Simulation summary

| Compound | Case | Theory | Remark | CTL (+1/0) referenced to the VBM of single-layer WS2 [eV] | Thermodynamic (+1/0) charge-state transition level below the CB minimum of single-layer WS2 [eV] | +1/0 CTL referenced to the VBM of amorphous HfO2 [eV] | EC − Et (+1/0, a-HfO2) [eV] |
|---|---|---|---|---|---|---|---|
| near-interface V_O, amorphous HfO2 on 1L WS2 | at a depth of 4.3 Å in amorphous HfO2 from interface 2, 4-fold coordinated by Hf | HSE06+D3(BJ) | one site in one model; one charge is only metastable; this method missed its lab check | 2.57 | -0.50 | 3.89 | 1.67 |